Computed values

formula, case, functional, remark, log10(k/s⁻¹) for barrier crossing from the adsorbed state at 25 °C, log10(k/s⁻¹) for barrier crossing from the adsorbed state at 250 °C, log10(k/s⁻¹) for barrier crossing from the adsorbed state at 600 °C
(101) α-cristobalite SiO₂ bearing 4.9 OCH₃ groups per nm², "etch step (*O)3Si(OCH3) + HF(g) + H2O(g) → (*O)2SiF(OCH3) + *OH + H2O(g) (HF breaking the Si-O back bond, with H2O as the proton's relay), 1.63 nm² surface cell", transition-state theory on HSE06-D3(BJ)//r2SCAN+rVV10 with a ωB97M-V cluster correction, r2SCAN+rVV10 missed its lab check on barriers; the products lie above the transition state, -12.8, -2.5, 2.9